Calculated properties

| Compound | Symmetry | Method | Refractive index at 589 nm (E ⊥ c) | n (E ∥ c, λ = 589 nm) |
|---|---|---|---|---|
| YFe(AsO4)2 | I-4m2 | r2SCAN+U shifted to the HSE06 gap | 1.96 | 2.12 |